First-principles data

* fcc Ag, (110) surface plane, 8.5 Å film: LDA WF 4.64 eV; vs measured: work function 4.5 eV (single crystal, (110) face)
* B27 TiSi, (010) surface plane, 3.6 Å film: PBEsol WF 4.32 eV
* Cl8 Sc5 in #12, two-dimensional crystal, 1 layer: r²SCAN+rVV10 WF 3.40 eV
* Zr2InC MAX phase, (11-20) surface plane, 6.7 Å film: PBEsol WF 3.26 eV
* ZrTa2C3 in P21/m, (100) surface, 5.5 Å film: r²SCAN+D3(BJ)-ATM WF 3.56 eV
* C2 Nb1 Si1 in #160, (11-20) surface plane, 4.8 Å film: PBEsol WF 4.34 eV
* Co1 Pd1 in #166, (11-20) surface plane, 5.4 Å film: PBE WF 4.51 eV
* Ba2N in R-3m, (11-20) surface, 5.9 Å film: LDA WF 0.75 eV
* α-MnTe in #194, (10-10) surface plane, 7.3 Å film: PBE (remark: not the ground state) WF 4.60 eV; vs measured: MnTe (P63/mmc): work function 5.14 eV (film, UPS)
* Nb1 Si4 Ti1 in #22, (110) surface plane, 6.3 Å film: LDA WF 4.40 eV
* N2 Nb1 Ta1 in #187, (11-20) surface plane, 4.4 Å film: PBEsol WF 4.15 eV
* antifluorite Rh2P, (111) surface plane, 19.0 Å film: PBEsol WF 4.74 eV
* Cu3Au-type NaPb3, (111) surface plane, 11.2 Å film: PBEsol WF 3.47 eV
* Mg3Cd, (0001) film, about 10 Å thick, with Au for the outermost Cd: optB86b-vdW WF 3.98 eV
* TaAs2 in C2/m, (100) surface, 12.2 Å film: PBEsol WF 4.80 eV
* NbN in I41md, (110) surface, 4.1 Å film: r2SCAN WF 2.76 eV; vs measured: NbN (phase not stated): work function 3.92 eV
* B1 Ni2 in #140, (100) surface plane, 7.5 Å film: r2SCAN WF 4.38 eV
* Bi1 Sb1 Te3, Cl on the Te site (Cl_Te) (next to 2 Bi and 1 Sb) in a sheet, 1 in 12: optB88-vdW (remark: doubtful) WF 4.72 eV
* Ge4 Si2 Ta3 in #5, (001) surface plane, 20.0 Å film: PBEsol WF 4.38 eV
* rock-salt ThN in #225, (001) surface plane, 12.8 Å film: PBEsol WF 1.84 eV; vs measured: ThN (Fm-3m): work function 3.1 eV
* L10 PdPt in #123, (101) surface plane, 6.7 Å film: PBEsol WF 5.60 eV
* Ge4 Nb1 Ti1 in #38, (010) surface plane, 3.7 Å film: PBE WF 4.51 eV
* Hg1 Na1, film, in (001) orientation,, about 8 Å thick, with Ga for the outermost Hg: PBE WF 3.25 eV
* Fe1 Se1 Te1 in #31, (100) surface plane, 9.3 Å film: PBE (remark: doubtful) WF 4.83 eV
* Ge2 Sb4 Se3 Te5, neutral missing Sb atom (v_Sb) (site 2 of 4) in a sheet, 28-atom cell: LDA (remark: doubtful) WF 5.79 eV
* C2 Nb1 Ta1 in #187, (11-20) surface plane, 7.4 Å film: PBE WF 4.05 eV
* N1 Ta1 in #194, (10-10) surface plane, 7.5 Å film: PBEsol WF 4.43 eV; vs measured: N1 Ta1 (phase not stated): work function 4.3 eV (film, approximate, gate metal)
* Co1 Ni1 Si4 in #59, (100) surface plane, 7.5 Å film: LDA WF 5.18 eV
* MgIn2, (010) film, about 9 Å thick ({001} on the underlying tetragonal axes), with Ga for the outermost In: LDA WF 4.05 eV
* C1 Hf2 N1 in #164, (10-10) surface plane, 8.2 Å film: r2SCAN WF 3.52 eV
* L11 NiCu, (10-10) surface plane, 4.3 Å film: vdW-DF-C09 WF 4.92 eV
* CrSi2-type TaGe2, (0001) surface plane, 6.8 Å film: r2SCAN WF 4.41 eV